formula	space group	system	functional	magnetization M [μB/atom]
trigonal MnCoNi	P3m1, no. 156	-	DFT (PBEsol)	1.19
Fe3Zn	Fm-3m	at 5 GPa	DFT (PBEsol)	1.67
MoCoZn2	P4/mmm	+6.75% shear strain between [001] and [110]	DFT (r2SCAN)	0.45
KLi2CrO3	Pnma	-	PBE+U	0.43